In_Si near the a-SiO2/a-InGaZnO4 interface (within a-SiO2, 0.9 Å beyond interface 2, first shell of 4 O) was studied in HISS (remark: one site in one model; shallow levels aren't counted; includes a wider rearrangement of the stack), where its lowest-formation-energy charge state with the Fermi level at the valence band edge of amorphous InGaZnO4 equals 1 e and its q(E_F = E_CBM), a-InGaZnO4 equals -1 e.